Calculations on CaPr2Y2Pt2Bi (I-42m) with r²SCAN yield an energy relative to the most stable decomposition products of 51 meV per atom and an electronic DOS g(E_F) of 0.88 per eV per atom.
With r²SCAN, we obtain for beta-zinc diphosphide a formation energy per atom of -0.33 eV per atom. When ZnP2 (phase not stated) is measured, the formation enthalpy is -0.351 eV/atom (298 K).